First-principles data

β-Si3N4(0001) with 6.0 NH2/nm² and 6.0 NH/nm², band of the antisymmetric N-H stretch of weakly hydrogen-bonded NH2 bonded to Hf and Si (one mode per cell) at the reacting site before the step N-Hf(NH2)(NMe2)2* + NH3 → N-Hf(NH2)2(NMe2)* + HNMe2 (earlier: Hf(NMe2)4 binds at N-H and loses NMe2 as HNMe2, then NH3 replaces the grafted group's NMe2 with NH2, releasing HNMe2), in-plane cell area of 1.5 nm²; r2SCAN+rVV10 (remark: such values missed their lab check in r2SCAN+rVV10; rough for a hydrogen-bonded group); anharmonic frequency (Morse estimate) 3378 cm-1
intermediate species in the vapor-phase ligand exchange of B(CH2CH3)2(CH3) with Zn(C2H5)2 producing B(CH2CH3)3 and Zn(C2H5)(CH3), total spin 0, having both the existing and the new bonds; PW6B95-D3(BJ)//ωB97X-D3(BJ) (remark: not checked against measurements); enthalpy change from the free reactants at 298 K -3.2 kJ mol⁻¹
hydroxylated α-Al2O3(1-102) with terminal and bridging OH densities of 4.1 and 4.1 nm⁻², band of the bend of OH bonded to three Al (mixed with the Al-O stretch of O bonded to three Al and Hf; the 4th highest in wavenumber of 4 such; one mode per cell) at the reacting site after the step O-H* + HfCl4 → O-HfCl3* + HCl, in-plane cell area of 1.2 nm²; r2SCAN+rVV10 (remark: such values missed their lab check in r2SCAN+rVV10; the product may have lower forms; less sure, as it couples to atoms that were held); harmonic frequency 638 cm-1
In2O3 in the amorphous state, reaction In-O + H2 → In-H + H-O of one molecule with one In-O bond, for one 2.11 Å In–O linkage taken as typical, its attacked In having 5 bonds to O and its outgoing O bridging 4 In at 99°, 117° and 126° to the linkage; r2SCAN+rVV10 (remark: a learned potential made the glass; other bonds change too); ZPVE contribution to the reactant-complex energy (w.r.t. the infinitely separated molecule and glass) 0.21 eV
diamond cubic Si (Fd-3m), complex of a substitutional N dopant and a substitutional Au dopant (N_{Si}–Au_{Si}), spin state with total moment 1 μB for defect charge +1 and 2 μB for defect charge 0; HSE (remark: the spin is unsure); (+1/0) charge transition level above the VBM 0.20 eV; (+1/0) charge transition level below the CBM 0.94 eV
Hf0.5Zr0.5O2 with the monoclinic P21/c structure and dual cation substitution by Sr (6.25%) and Ta (12.5%), zero pressure, one Hf13Zr13Ta4Sr2O64 SQS; r2SCAN+rVV10 (remark: not checked against measurements); bulk modulus (Voigt–Reuss–Hill average) 170 GPa; Hill shear modulus, GH 92 GPa
clean InP(110), band of the Mo-Cl stretch of Cl bonded to Mo (one mode per cell) at the reacting site after the step MoO2Cl2 → MoO2Cl* + Cl*, in-plane cell area of 1.5 nm²; rev-vdW-DF2 (remark: the product may have lower forms); average length of the stretching bonds 2.246 Å
the aqueous reaction H2O + SiH3(OH) → SiH2(OH)2 + H2, undissociated molecules at 1 mol/L in pure water, no explicit solvent; PBE0-D3(BJ)/SMD//B3LYP-D4 (remark: checked against only a few measurements); Gibbs free energy of reaction at 25 °C -76.9 kJ mol⁻¹
Pt2Al3 (P-3m1), free-standing 1.06 nm thick (01-12) film, 15 atomic layers, 300 K, current along [01-1-1]; PBEsol on rescaled r2SCAN geometries (remark: not checked against measurements); ballistic Landauer conductance per unit width at μ − EF = -0.2 eV 4.80 G₀/nm; ballistic Landauer conductance per unit width at μ − EF = -0.1 eV 3.68 G₀/nm; ballistic Landauer conductance per unit width at μ − EF = +0.1 eV 3.85 G₀/nm; ballistic Landauer conductance per unit width at μ − EF = +0.2 eV 3.81 G₀/nm
first TS of the aqueous Hf(OH)F2-OHf(OH)3 + H3PO4 reaction (Hf-O bond breaking, cluster model of HfO2), 3 further explicit waters, etchant at 1 mol/L, a path on which the metal first binds the new group; at this point: Hf-O forms; ωB97M-V/SMD//B3LYP-D4; WBI of the Hf–O bond to the leaving group 0.59; central Hf atomic charge (IAO) 1.96 e; net atomic charge of the leaving O from IAO population analysis -0.80 e; Wiberg index of the developing Hf···O bond 0.04
the aqueous cleavage of the Ti-O bond of TiF3-OTi(OH)3 (a cluster model of TiO2) by water, 3 further explicit waters, in pure water, hydrolysis; ωB97M-V/SMD//B3LYP-D4 (remark: this method missed its lab check; includes the metal's uptake of water; the metal may hold too few waters; forms with a further bridge, which can be much lower, were left out); electronic energy of the reactant complex relative to the isolated reactants -115.4 kJ mol⁻¹; relative electronic energy of the Ti–O cleavage transition state (separated reactants as zero) -64.9 kJ mol⁻¹; electronic energy of the product complex relative to the isolated reactants -75.4 kJ mol⁻¹
gas-phase protolysis Ni(acac)2 + CH3CH(CH3)OH → Ni(CH3CH(CH3)O)(acac) + Hacac, Hacac: acetylacetone (enol), acac: acetylacetonate; ωB97X-D3(BJ) (remark: a ground state's spin is unsure); ΔS_rxn at 298 K and 1 bar 10.6 J/(mol K); ΣZPE(products) − ΣZPE(reactants) 0.6 kJ mol⁻¹
Pca2_1 Hf0.5Zr0.5O2(111) ferroelectric capacitor with Ir(111) electrodes under short-circuit boundary conditions, 6 cation planes thick, ordered alloy, fcc Ir strained to fit the film, abrupt single-domain model, polarization counted from cubic fluorite, with 1/2 O added for each outermost cation at its top interface; PBEsol on r2SCAN+rVV10 geometries (remark: not checked against measurements); difference in average electron barrier height of the two interfaces (polarization up minus down) -0.17 eV; Eup − E_down per unit area -0.54 J/m^2
regular Hf atom (as a self-trapping site) near the interface of HfO2/SiO2 on Si(001) (model 2), 0.5 Å into the amorphous SiO2 from interface 2, the first interface of SiO2 with HfO2, at a site bonded to 5 O; HSE (remark: one site in one model; shallow levels aren't counted); defect charge stable across the Si bandgap 0.00 e
aqueous-phase rupture of the Si–O linkage by the HF2⁻ ion in gallium silicate modeled as the cluster SiF3-OGa(OH)2(H2O), explicit solvation by 3 further H2O, 1 mol dm⁻³ etchant, by an associative mechanism; LC-ωPBE-D3(BJ)/SMD//B3LYP-D4 (remark: this method missed its lab check; the change with temperature is unreliable; the metal has fewer neighbors than in many solids, so may react far more easily than its film; the metal may hold too few waters; forms with a further bridge, which can be much lower, were left out); log₁₀(k_TST/s⁻¹) per bond (80 °C, [etchant] = 1 M) 5.6
bare Co(0001), ordered monolayer of the phosphonic acid C7H9O3P (R-PO(OH)2 → RPO3H* + ½ H2, R = benzyl), 3.17 molecules per nm², 1 per cell; BEEF-vdW on rev-vdW-DF2 geometries (remark: not checked against measurements; uncertain by about 0.2 μB); FM slab spin moment difference, coated minus uncoated 0.0 μB per molecule
clean MgO(100) surface, reaction Mg(SCH3)* + CH3SH(g) → Mg(SCH3)2* + H* (on O) at a top Mg atom (originally bonded to 5 O), surface area of 1.41 nm² per cell; HSE06-D3(BJ)//r2SCAN+rVV10 (remark: not checked against measurements; a state may be metastable); reaction energy of the ligand's uptake -0.41 eV
ZrSiO4 (I4_1/amd), complex of an O vacancy and Y replacing Zr (V_{O}–Y_{Zr}), most stable configuration of each charge state; r²SCAN (remark: not checked against measurements); relaxation volume in charge state -1 with the Fermi level at the valence band maximum 4.2 Å^3; trace of the relaxation volume tensor for q = -1, EF at the CBM -0.2 Å^3; biaxial strain coefficient of the formation energy ((001) plane, tensile strain positive) in charge state -1, Fermi energy at the valence-band maximum -76 meV/%; lowest slope of formation energy vs. tensile strain among defect orientations, uniaxial stress along [100], charge -1, Fermi level at the valence band maximum -51 meV/%; maximum strain derivative of the defect formation energy over orientations, uniaxial tension along [100], charge state -1, Fermi level at the VBM -22 meV/%
zincite (ZnO), Rh replacing Zn (Rh_{Zn}), neutral defect with 3 unpaired electrons; PBEsol (partly with r2SCAN force constants) + T-matrix (remark: not checked against measurements; leaves out scattering by the defect's spin or reorientation); lowest resonance frequency of phonon scattering from scattering phase shifts, sharp and broad resonances alike 1.3 THz
Ga2O3 in the amorphous state, O atom (bonded to 3 Ga; 3.74 Å from the defect) at interstitial H (charge +1; as a hydroxyl; nearest metals Ga at 2.4 Å, Ga at 2.5 Å, Ga at 2.7 Å, Ga at 3.0 Å and Ga at 3.5 Å); r²SCAN (remark: not checked against measurements; a learned potential made the glass; includes a lasting rearrangement of the glass; without the cell's charged background, about 0.2 eV higher per unit of positive charge; with the core hole its sign may differ); initial-state O 1s binding energy relative to the average for oxygen in the defect-free film -0.72 eV; initial-state O 1s core-level binding energy shift relative to the same atom in the defect-free structure -0.01 eV
product adduct in the gas-phase ligand-exchange reaction of HfCl4 with GeH4 to give HfHCl3 and GeH3Cl, in the singlet electronic state; ωB97X-D3(BJ); Hf-Cl internuclear distance for the bond broken in going from reactants to products 2.74 Å; Hf-Cl MBO (bond broken on reaction) 0.33; Ge-H internuclear distance for the bond broken in going from reactants to products 2.83 Å; Ge-H MBO (bond broken on reaction) 0.03; r_Hf–H (bond formed during the reaction) 1.84 Å; bond order (Mayer) of the Hf–H bond formed on going from reactants to products 0.93
freestanding (111)-oriented Hf0.5Zr0.5O2 thin film 5 cation layers thick, cut from the ferroelectric orthorhombic Pca2_1 phase, c-axis polarization, plane-by-plane Hf/Zr alternation, top and bottom each with 2 NH in place of O per 45 Å² cell; one-shot HSE06 on r2SCAN+rVV10 orbitals and geometries (remark: not checked against measurements; sensitive to the arrangement of H); shift in bulk-based ionization potential from the bare-slab value (averaged over both surfaces) -1.26 eV
α-quartz SiO2, complex of Zr replacing Si and P replacing Si (Zr_{Si}–P_{Si}), charge 0, spin 1/2, about C1 symmetry, nucleus: Si with 4 O at 1.60 to 1.63 Å, 3.0 Å from the atom with the most spin; HSE (remark: this charge is never the stable one; the isotropic part lacks core polarization); weakest principal silicon-29 hyperfine coupling -6.52 MHz; median-magnitude eigenvalue of A(²⁹Si) -6.98 MHz; largest-magnitude principal value of the ²⁹Si hyperfine tensor -8.67 MHz
gaseous TiCl2(NMe2)2, name: dichlorobis(dimethylamido)titanium; binary-encounter-Bethe (BEB) theory on G0W0 levels//ωB97X-D3(BJ) (remark: not checked against measurements); maximum total electron-impact ionization cross section 27.7 Å²; electron energy at the peak of the ionisation cross section 73 eV